## CuCoP2O7 (C2)
TASK results
largest atomic spin magnetic moment: 2.925 Bohr magnetons

## RbUF6 (R-3)
PBEsol+SOC results
largest atomic spin magnetic moment: 0.839 Bohr magnetons
magnitude of the largest atomic orbital magnetic moment: 0.963 Bohr magnetons